First-principles data

hybrid DFT (HSE06) predicts that oxygen vacancy with 2 incorporated fluorine atoms near the interface of amorphous HfO<sub>2</sub> on amorphous InGa<sub>3</sub>Zn<sub>2</sub>O<sub>8</sub> (1.4 Å into the amorphous InGa3Zn2O8 from interface 1) (remark: one site in one model; includes a wider rearrangement of the stack; not checked against measurements) has an energy released on binding 2 free F atoms at constant charge 0 of 8.45 eV. hybrid DFT (HSE06) gives oxygen vacancy with 2 incorporated fluorine atoms near the interface of amorphous Al<sub>2</sub>O<sub>3</sub> on amorphous InGaZn<sub>4</sub>O<sub>7</sub> (5.2 Å into the amorphous Al2O3 from interface 1) (remark: one site in one model; includes a wider rearrangement of the stack; not checked against measurements) an energy released on binding 2 free F atoms at constant charge 0 of 11.71 eV. HISS predicts that an O vacancy with added 2 F near the interface of HfO2 on Si(001) (0.3 Å into the amorphous HfO2 from interface 1, the upper (001) face of Si against HfO2) (remark: one site in one model; the defect moves or rebonds away from this site; a nearby site is lower; not checked against measurements) has an energy released on binding 2 free F atoms at constant charge 0 of 9.98 eV, a binding energy (positive if bound) relative to 2 free F atoms (Fermi level at the VBM of Si) of 9.98 eV, a binding energy (positive if bound) relative to 2 free F atoms (Fermi level at mid-gap of Si) of 9.98 eV and a binding energy (positive if bound) relative to 2 free F atoms (Fermi level at the CBM of Si) of 9.98 eV. HISS predicts that a vacant O site with 2 fluorine atoms introduced, located close to where amorphous Al<sub>2</sub>O<sub>3</sub> meets the (001) face of bixbyite In<sub>2</sub>O<sub>3</sub> (1.9 Å into the amorphous Al2O3 from interface 1) (remark: one site in one model; includes a wider rearrangement of the stack; a lower structure may be missing; not checked against measurements) has a binding energy (positive if bound) relative to 2 free F atoms (Fermi level at the VBM of bixbyite In2O3) of 2.00 eV, a binding energy (positive if bound) relative to 2 free F atoms (Fermi level at mid-gap of bixbyite In2O3) of 5.55 eV and a binding energy (positive if bound) relative to 2 free F atoms (Fermi level at the CBM of bixbyite In2O3) of 9.10 eV.